Calculated properties

When GB diffusion of Pd in the Σ5 (210)[001] symmetric tilt GB of fcc Ir is calculated with r2SCAN meta-GGA (remark: this method missed its lab check), the segregation energy from the energetically most favorable site in bulk iridium (negative if exothermic) is -0.57 eV.